Task: estimate the HSE06, on the structure from r2SCAN+rVV10, of the electrons alone result for PdTlCsF₆ in F4̄3m.
Answer: index of refraction calculated with HSE06 1.609 and optical birefringence from the HSE06 hybrid functional 0.000

Q: What does HSE06, on the structure from rev-vdW-DF2, of the electrons alone give for Pt₃BrCl₅ in C2?
A: The index of refraction calculated with HSE06 is 2.096 and the optical birefringence from the HSE06 hybrid functional is 0.628.